Calculated properties

ZnO(0001) (wurtzite, hydroxylated, 5.6 bridging OH/nm²), surface Zn atom (bonded to 3 O, and to F of the adsorbate; 1.5 Å below the adsorbate-free surface's top heavy atom) beside the adsorbed product of the step O-H* + WF6 → O-WF5* + HF, coverage 0.92 × 10¹⁴ cm⁻²; PBEsol ΔSCF on r²SCAN+rVV10 geometries (remark: its lab check passed, but had no case like this; the slab has an unscreened polarization field; the slab's own field lowers the top's lines by roughly 0.2 eV against the substrate's; the product may have lower forms); core-level Zn 2p3/2 binding-energy shift (relative to the substrate's own line) 0.09 eV
m-HfO2(-111) fluorinated to 18.3 F atoms/nm², one impact of a neutral 35 eV Ar atom, incident along the normal, aimed at a point 0.1 Å from the middle of the widest gap between the top atoms, on a line that passes 1.73 Å from F 1.0 Å above the top and 1.85 Å from F 0.3 Å above the top, slab at 0 K, depths below the host's highest atom, negative above it; r²SCAN molecular dynamics (remark: one trajectory, not a mean); kinetic energy of the slab (at 1 fs) 0.00 eV; kinetic energy of the slab (at 6 fs) 0.00 eV; kinetic energy of the slab (at 11 fs) 0.01 eV; kinetic energy of the slab (at 16.1 fs) 0.15 eV; kinetic energy of the slab (at 21.5 fs) 1.13 eV; kinetic energy of the slab (at 26.7 fs) 5.18 eV
Mo(C2H5)Cl3* + H* → MoCl3* + C2H6* on Mo(110); rev-vdW-DF2 (remark: further bonds break past the saddle); Mo-C distance in the transition state (breaking bond) 2.30 Å; C-H distance in the transition state (forming bond) 1.41 Å; magnitude of the transition state's imaginary frequency (rigid slab) 774 cm-1; net Bader charge on the adsorbate in the transition state -1.32 e; zero-point correction to the forward barrier 0.02 eV
initially clean AlN(10-10) after adsorption of 19.4 F atoms per nm², reaction 1/2 F2(g) → F(surface), surface area of 0.93 nm² per cell; HSE06//r²SCAN+rVV10 (remark: not checked against measurements; a rebuilt layer, which a real surface needn't reach); mean reaction energy (from zero up to this coverage) -3.75 eV; mean reaction energy (from 13.0 per nm² up to this coverage) -3.37 eV
NH2OH-induced Sn-O bond rupture in the Sn(OH)3-OSn(OH)3 cluster model of SnO2 in aqueous media with the reagent's O as the donor atom, with 3 extra explicit water molecules and 1 M etchant, route where the new group first attaches to the metal; B3LYP-D4/C-PCM (remark: this method missed its lab check; the metal has fewer neighbors than in many solids, so may react far more easily than its film; the metal may hold too few waters; ωB97M-V's barriers on metals are below measured ones; forms with a further bridge, which can be much lower, were left out); Gibbs energy rise at 25 °C (between the two points that set ωB97M-V's barrier) 46.4 kJ/mol
amorphous InGaZnO_x (In/Ga/Zn molar ratio 4/1/1), O vacancy (charge +1); HSE06 on r²SCAN geometries (remark: not checked against measurements; a learned potential made the glass; such forms are almost never the stable ones; most sites may ionize in a larger cell); standard deviation of the whole ESR pattern from In, Ga and H hyperfine splittings (mean over 11 sites) 268.5 mT; standard deviation of the whole ESR pattern from In, Ga and H hyperfine splittings (lowest of 11 sites) 69.5 mT; standard deviation of the whole ESR pattern from In, Ga and H hyperfine splittings (highest of 11 sites) 662.0 mT; scatter (1σ) of the standard deviation of the whole ESR pattern from In, Ga and H hyperfine splittings (over 11 sites) 163.3 mT
carbon (Fd-3m, cubic), substitutional O on the C site at the 90° Shockley partial dislocation, Burgers vector 1/6⟨112⟩, line along ⟨110⟩, glide plane (111), core structure: glide set, with the double-period reconstruction, one defect per 10.1 Å of line; r2SCAN; distance from O to its nearest atom (at the core, charge 0) 1.39 Å; Löwdin charge of O (at the core, charge 0) -0.30 e; Hirshfeld moment of O (at the core, charge 0) 0.02 μB; distance of its best site from the core's centre (charge 0) 0.8 Å; excess Voronoi volume of its best site in the clean core (charge 0) 3.4 %
isolated neutral Pd–Sn atom pair, lowest-energy spin-unrestricted solution found; scalar-relativistic r²SCAN; expectation value of S² (0.35 Å apart) 6.03; expectation value of S² (0.4 Å apart) 6.02; expectation value of S² (0.45 Å apart) 2.01; expectation value of S² (0.5 Å apart) 12.01; expectation value of S² (0.6 Å apart) 1.02; expectation value of S² (0.7 Å apart) 2.01
[WO(C4H4O6)(OH)2(H2O)] species in an aqueous medium, distorted octahedral, singlet, ligand bound by 1 alcohol O and 1 carboxyl O, protonated at alcohol O and carboxyl O; ligand, in any protonation state: L-tartrate; B3LYP-D4/C-PCM with no outer waters; highest harmonic wavenumber 3804 cm-1
amorphous Al2O3 with a surface OH density of 7.2 nm⁻², C atom (bonded to 3 H and C) of intact adsorbed Si(nPr)Cl3, coverage 0.90 × 10¹⁴ cm⁻²; PBEsol ΔSCF on r²SCAN+rVV10 geometries (remark: its lab check passed, but had no case like this; one small patch, and a learned potential made the glass; the surface is metastable, as it has a lower form; at best metastable, as a reacted form is lower; a bond of the surface opens); core-level C 1s binding energy (from the vacuum level of the adsorbate-free surface, calibrated to one measured line) 289.75 eV
the gas-phase ligand exchange MoF6 + SiCl4 → MoClF5 + SiCl3F; transition-state theory with Eckart tunneling on PW6B95-D3(BJ)//ωB97X-D3(BJ) (remark: not checked against measurements); log10 of the rate constant in cm³ molecule⁻¹ s⁻¹ (100 °C, high-pressure limit) -30.4; log10 of the rate constant in cm³ molecule⁻¹ s⁻¹ (200 °C, high-pressure limit) -27.1; log10 of the rate constant in cm³ molecule⁻¹ s⁻¹ (300 °C, high-pressure limit) -24.9; log10 of the rate constant in cm³ molecule⁻¹ s⁻¹ (400 °C, high-pressure limit) -23.3
O_i in a-In-Ga-Zn-O (In:Ga:Zn = 2:1:3), where, in charge state 0, a peroxide bond joins an O lying 2.09 and 2.19 Å from two In atoms to an O lying 2.20 Å from In and 2.24 Å from Zn; r2SCAN (remark: a learned potential made the glass; not checked against measurements, and a related check on crystals missed; the RPA puts such levels lower in energy; one site in one model); transition level below conduction band (0/-2) 0.81 eV
SiH3(NMe2) adsorbed on bare TiN(100), intact molecule, surface coverage 0.86 nm^-2; vdW-DF2; shortest bond from adsorbate Si to surface N 1.78 Å
SiH3 on the Si(100)-(2×1):Cl surface, one Cl on every dimer atom, intact molecule, surface coverage 0.85 nm^-2; rev-vdW-DF2//r²SCAN+rVV10 (remark: not checked against measurements; a self-trapped state could be lower; the gap nearly closes, so it's sensitive to the cell and method; at best metastable, as a reacted form is lower in r2SCAN+rVV10); adsorption energy (negative if bound) -0.58 eV
gas-phase reaction Ga(NH2)(NMe2)2 → Ga(NH2)(NMe2) + NMe2; a collision-limit estimate on CCSD(T)//PBE0-D3(BJ) (remark: not checked against measurements); log10 of an upper bound on the high-pressure rate constant in s⁻¹ (200 °C) -15.2; log10 of an upper bound on the high-pressure rate constant in s⁻¹ (300 °C) -9.1; log10 of an upper bound on the high-pressure rate constant in s⁻¹ (400 °C) -4.8
gadolinium-doped tetragonal Hf0.5Zr0.5O2 (space group P42/nmc) with Gd on 12.5% of its cation sites and compensating vacancies on 3.12% of its O sites, lattice-matched to the polar phase's (001) plane under +2% biaxial strain, own minimum-energy orientation, cation disorder from a single Hf14Zr14Gd4O62 SQS; r²SCAN+rVV10 (remark: not checked against measurements; the tetragonal cell is distorted, and is tetragonal only on average); mean optical permittivity 4.75
3C-carborundum, Zn_C defect, +1 charge state with 3 unpaired e⁻; r2SCAN; distance from Zn to Si (the 4 nearest Si) 2.20 Å; stretching force constant between Zn and Si (the 4 nearest Si) 11.0 eV/Å²
Sc single atom on pristine 1T-phase PtS2 monolayer, free-standing, at the energy maximum along the penetration reaction coordinate; r²SCAN+rVV10; deformation energy of the sheet 6.20 eV
Co segregant at the O-terminated Mo(110)/SiO2(0001) coincidence interface (SiO2 as α-quartz), solute coverage 1 atom per 1.19 nm², 17:6 coincidence cell, 4.7° rotation, SiO2 strained -0.9% and -4.3%; PBEsol (remark: the same calculation in r2SCAN missed its lab check; an idealized interface, with no sites tried inside the SiO2; the partner has distorted; the conductor would break within itself first; the fracture surfaces are metastable; the bare oxygen-rich face may have a lower form); Rice-Wang change in the work of separation per solute atom (negative if embrittling) (solute on the Mo fracture surface) -0.88 eV
*CH2CHCH → *CH2CHC + *H over Rh(111); harmonic transition-state theory on rev-vdW-DF2 (remark: this method missed its lab check on barriers); log10 of the forward rate constant in s⁻¹ (200 °C) 10.7; log10 of the forward rate constant in s⁻¹ (300 °C) 11.1; log10 of the forward rate constant in s⁻¹ (400 °C) 11.4; log10 of the backward rate constant in s⁻¹ (300 °C, per site at unit coverages) 8.4
surface reaction SiH2N(CH3)2(a) → SiHN(CH3)2(a) + H(a) on the Si termination of hexagonal MoSi2(10-11); harmonic transition-state theory on rev-vdW-DF2 (remark: this method missed its lab check on barriers; the surface itself rearranges); log10 of the forward rate constant in s⁻¹ (200 °C) 13.0; log10 of the forward rate constant in s⁻¹ (300 °C) 13.1; log10 of the forward rate constant in s⁻¹ (400 °C) 13.1; log10 of the backward rate constant in s⁻¹ (300 °C, per site at unit coverages) 8.4
abstraction MoO2Br2(g) + SiH3(g) → MoO2Br(g) + SiH3Br(g); PW6B95-D3(BJ)//ωB97X-D3(BJ) (remark: the same calculation in ωB97M-V missed its lab check on transition metals' reaction enthalpies); reaction enthalpy at 298 K -36.3 kJ/mol
Mo(OAc)2 + rearranged OAc⁺ + 2e⁻ channel in the electron ionization of gas-phase Mo(OAc)3; B2GP-PLYP-D3(BJ)//ωB97X-D3(BJ) (remark: not checked against measurements); thermochemical threshold energy at 0 K 11.79 eV
gas-phase dissociation Ti(NH2)2(NMe2)2 → Ti(NH2)2(NMe2) + NMe2; B2GP-PLYP-D3(BJ)//ωB97X-D3(BJ) (remark: not checked against measurements); bond dissociation energy at 0 K 3.44 eV
the aqueous conversion of [Co(NH3)2(OH)(H2O)3]⁺ (octahedral, quartet) to [Co(NH3)2(OH)(H2O)2]⁺ (trigonal bipyramidal, quartet), balanced by liquid water; r²SCAN-D4/SMD//B3LYP-D4 with no outer waters (remark: not checked against measurements); standard Gibbs energy change at 25 °C -8.3 kJ/mol
N-doped Ge (Fd-3m, 8.1×10²⁰ cm⁻³, 1.85 at.% substitutional N), periodic neutral impurities, r2SCAN lattice of the undoped host; r2SCAN (remark: not checked against measurements); computed change in the band gap from the dopants' lattice strain alone 0.056 eV
zinc blende ZnSe (F-43m, cubic), Si_i defect; HSE06 (remark: the guest may have taken a host atom's site); distance from the Si atom to its nearest neighbour, Se (charge +4) 2.30 Å
abstraction reaction Al(CH3)2Cl + H → Al(CH3)2 + HCl in the gas phase; PW6B95-D3(BJ)//ωB97X-D3(BJ); reaction enthalpy at 298 K 81.5 kJ/mol
amorphous InGaZnO_x (In/Ga/Zn molar ratio 1/3/2), O atom (bonded to 3 Ga; 3.56 Å from the defect) at an O vacancy holding one H (charge +1; as H on metal; the missing O was bonded to 1 In and 2 Ga; nearest metals Ga at 1.9 Å, Ga at 1.9 Å, In at 2.7 Å, Zn at 3.4 Å and In at 3.5 Å); r2SCAN (remark: such values missed their lab check; a learned potential made the glass); quadrupole coupling C_Q of ¹⁷O 5.03 MHz; field-gradient asymmetry η 0.15
InGaZnO4 (amorphous), O atom (bonded to 1 Ga and 2 Zn; 2.71 Å from the defect) at interstitial H (charge -1; as H on metal; nearest metals Zn at 1.7 Å, In at 1.9 Å, Zn at 2.7 Å, In at 2.9 Å and Ga at 3.3 Å); r2SCAN (remark: such values missed their lab check; a learned potential made the glass; usually not the lowest form at this charge; includes a lasting rearrangement of the glass; the sign means little, as η is near 1); quadrupole coupling C_Q of ¹⁷O -3.93 MHz; field-gradient asymmetry η 0.95
formation of CH2C* and C2* from CH2CCC* on the Ni/Si-terminated (111) facet of NiSi already carrying 13.0 Si adatoms per nm², in-plane cell area 1.16 nm²; r²SCAN+rVV10//rev-vdW-DF2 (remark: the same calculation in rev-vdW-DF2 missed its lab check on clean surfaces' barriers; the surface itself rearranges); activation barrier from the adsorbed reactant 1.50 eV; reverse activation barrier from the separately adsorbed products 1.25 eV
H_i in a-In-Ga-Zn-O (In:Ga:Zn = 1:1:4), independent structural model 4 with 156 atoms; HISS + transition-state theory with r²SCAN prefactors (remark: a learned potential made the glass; the activation energy is too high, to judge by measurements); log10 of the defect's diffusivity in cm²/s (at 100 °C, Fermi level at the conduction band minimum, with trapping at charge -1) -28.3; log10 of the defect's diffusivity in cm²/s (at 200 °C, Fermi level at the conduction band minimum, with trapping at charge -1) -22.6; log10 of the defect's diffusivity in cm²/s (at 300 °C, Fermi level at the conduction band minimum, with trapping at charge -1) -18.7; log10 of the defect's diffusivity in cm²/s (at 400 °C, Fermi level at the conduction band minimum, with trapping at charge -1) -16.1